DFT results

c-silicon, Al on a lattice site next to a C interstitial, charge 0, spin 1/2, about C2v symmetry, nucleus: Si with 4 Si at 2.33 to 2.36 Å, 3.24 Å from the atom with the most spin, mean of 4 alike by hybrid DFT (HSE06) (remark: the isotropic part lacks core polarization) -> isotropic ²⁹Si hyperfine coupling a -34.6 MHz, axial ²⁹Si hyperfine coupling b (A∥ = a + 2b) -4.37 MHz